Simulation summary

r2SCAN+rVV10 predicts that a surface Si atom (bonded to H and 2 Si, and to Cl of the adsorbate; 0.1 Å above the adsorbate-free surface's top heavy atom) beside adsorbed atomic Cl on silicon (100) surface in the 2×1 reconstruction with one hydrogen atom bonded to each dimer atom (coverage 0.85 per nm²) (remark: a bond of the surface opens) has a bond length Si-H of 1.49 Å, a bond length Si-Si of 2.35 Å and a bond length Si-Cl (to the adsorbate) of 2.08 Å.